According to DFT (r2SCAN), Sc4CuAgGa6 (space group Fmm2) (remark: doubtful: the cell and its end members may not have kept one structure) has a ΔH_mix relative to Sc2CuGa3 (Pmm2) and Sc2AgGa3 (Pmm2) of 4.306 meV per atom.